CaIr3B2 in No. 191
functional: r2SCAN
atomic volume: 13.3 Å³ per atom

Y2FeRh4B4 in Fmmm
functional: r2SCAN
remark: metallic, and in good metals electrons carry most of the heat
ratio of bulk modulus to shear modulus: 1.83
speed of sound (longitudinal): 6.52 km s⁻¹
sound velocity vT (shear mode): 3.66 km s⁻¹
average elastic wave velocity vm: 4.08 km s⁻¹
θ_Debye: 517 K
minimum lattice thermal conductivity: 1.4 W/m-K

Lu5Rh4Ge10 in No. 127
functional: r2SCAN
number of electrons in occupied 5d states per Lu atom: 2.2
mean energy of the filled lutetium 5d states measured from the Fermi level: -3.18 eV
number of electrons in occupied 4f states per Lu atom: 14
mean energy of the filled lutetium 4f states measured from the Fermi level: -5.21 eV
number of electrons in occupied 4d states per Rh atom: 8.4
mean energy of the filled rhodium 4d states measured from the Fermi level: -3.21 eV

Hf2ZnP in P21/m
functional: r2SCAN
ħω_p (intraband, unscreened): 3.70 eV
smallest principal value of unscreened ħω_p: 2.40 eV
lowest plasmon excitation energy: 18.67 eV
solar-weighted absorptance of an optically thick sample: 49 %
daylight transmittance of a 10 nm film: 27 %
hyperbolic window width: 0.00 eV

C5H6ClN3O in Pnma
functional: r2SCAN+rVV10
avg. Bader vol. (C): 7.0 Å^3
avg. Bader vol. (H): 6.5 Å^3
avg. Bader vol. (O): 15.1 Å^3
avg. Bader vol. (N): 14.7 Å^3
avg. Bader vol. (Cl): 29.4 Å^3

Cs2Ce2PaS6 in No. 12
functional: r2SCAN+rVV10
μ0M: 0.095 T

LiTa3Rh4Sb4 in No. 121
functional: r2SCAN shifted to the HSE06 gap
calculated energy difference ΔE (absorption onset minus band gap): 0.78 eV
photon energy at which the direct absorption coefficient reaches 10 μm⁻¹: 2.43 eV
α_dir(589 nm): 4.3 per μm
η_max of an ideal 0.5 μm thick solar cell (direct transitions only): 12.4 %

KLiB2Br8 in No. 148
functional: r2SCAN+rVV10
average QTAIM charge of K: 0.88 e
average QTAIM charge of Li: 0.92 e
average QTAIM charge of B: 1.52 e
average QTAIM charge of Br: -0.60 e

Ca3Ni2Si4O14 in No. 15
functional: r2SCAN+U
shear modulus G: 46.7 GPa
tensile modulus: 122 GPa
ν: 0.31
theoretical density: 3.63 g/cc
hydrostatic bulk modulus: 105 GPa
AU: 0.80

TlSe-type TlInS2
functional: r2SCAN+rVV10
number of electrons in occupied 3p states per S atom: 4.6
normalized first moment of the occupied S 3p projected density of states about the VBM: -2.52 eV

Cr14MoO24 in No. 2
functional: r2SCAN+U
atomic volume: 10.1 Å³ per atom

FeGeOTe in Pbcm
functional: r2SCAN+rVV10
energy above the ground-state hull: 275 meV/atom
E_coh: 4.08 eV per atom
theoretical density: 6.14 g/cc
energy of formation including the spin-orbit interaction: -0.496 eV per atom

Pd3Au2Al2 in C2/m
functional: r2SCAN
single-crystal elastic constant C46: -5.2 GPa

AcCuZnP2 in No. 156
functional: r2SCAN
hole eff. mass (ab plane): 0.32 m0
mh* (∥ c): 0.71 m0

CuAl2O4 in No. 8
functional: HSE06
calculated smallest direct band-gap energy Eg,dir: 0.91 eV

Ge2N3H in Cmc21
functional: r2SCAN shifted to the HSE06 gap
long-wavelength refractive index: 1.98
high-frequency relative permittivity: 3.92
589 nm refractive index: 2.02
Δn(λ → ∞): 0.029
birefringence Δn at 589 nm: 0.030
Abbe no.: 37